Calculated properties

1. NbAsP (space group C2/m): N12 calculated bandgap energy 0.00 eV
2. ScGe₂SbS₅ (space group Cm): DFT (PBEsol) electron effective mass m* 0.22 m0